Calculated properties

| crystal | space group | system | functional | remark | vertical emission energy for radiative capture of an electron by the defect in charge state +2 [eV] | vertical electron photoionization energy of the defect in charge state +1 [eV] |
|---|---|---|---|---|---|---|
| monoclinic HfO2 | P21/c | Zr on Hf's site next to a vacancy of O, on the O site with 3 Hf neighbours at a mean 2.08 Å, net spin 0 μB at charge +2 and 1 μB at charge +1 | DD-r²SCAN | such values missed their lab check | 1.35 | 3.84 |